We ran SG4 on an isolated sheet of monoclinic ordered W$_{0.5}$Mo$_{0.5}$O$_3$ (No. 6) (1 layer) (remark: doubtful) and found that its ionization energy is 8.05 eV.